First-principles data

| Crystal | Space group | Theory | Formation energy [eV atom⁻¹] |
|---|---|---|---|
| GeSnO2 | P4mm | rVV10 | -1.3 |